Computed values

ordered TiMnAl1.5Ga0.5 (I4mm) was studied in r2SCAN (remark: doubtful), where its energy of mixing from TiMnAl2 and TiMnGa2 in the P4/mmm structure equals -1.362 meV/atom.